Simulation summary

r2SCAN+U predicts that Cu3WO6 in Pa-3 has a stabilisation of the most favourable collinear or non-collinear magnetic structure with respect to FM of 22 meV per magnetic atom.
r2SCAN+U predicts that NaCu3Zn2Ru2O12 in Pn-3 has a stabilisation of the most favourable collinear or non-collinear magnetic structure with respect to FM of 58 meV per magnetic atom.
r2SCAN+U predicts that Fe2O(PO4) in I41md has a stabilisation of the most favourable collinear or non-collinear magnetic structure with respect to FM of 53 meV per magnetic atom.
r2SCAN+U gives Mo2O5 in C2/c a stabilisation of the most favourable collinear or non-collinear magnetic structure with respect to FM of 2 meV per magnetic atom.
DFT (r2SCAN) predicts that Mn2Pd in Cmcm has a stabilisation of the most favourable collinear or non-collinear magnetic structure with respect to FM of 247 meV per magnetic atom.
DFT (r2SCAN) gives YCo2NiZn2 in Cmmm a stabilisation of the most favourable collinear or non-collinear magnetic structure with respect to FM of 13 meV per magnetic atom.
DFT (r2SCAN) predicts that TiV2O4 in P-3m1 has a stabilisation of the most favourable collinear or non-collinear magnetic structure with respect to FM of 148 meV per magnetic atom.
r2SCAN+U predicts that KCu3Mg2Ru2O12 in Pn-3 has a stabilisation of the most favourable collinear or non-collinear magnetic structure with respect to FM of 62 meV per magnetic atom.
r2SCAN+U gives ZnWO3 in Fddd a stabilisation of the most favourable collinear or non-collinear magnetic structure with respect to FM of 224 meV per magnetic atom.
DFT (r2SCAN) gives dibarium ferrite in Ama2 a stabilisation of the most favourable collinear or non-collinear magnetic structure with respect to FM of 297 meV per magnetic atom.
DFT-LDA gives MnIrSi in Pnma a stabilisation of the most favourable collinear or non-collinear magnetic structure with respect to FM of 46 meV per magnetic atom.
r2SCAN+rVV10 gives Ba2Hg6Sc3CrRu4O24 in R-3 a stabilisation of the most favourable collinear or non-collinear magnetic structure with respect to FM of 92 meV per magnetic atom.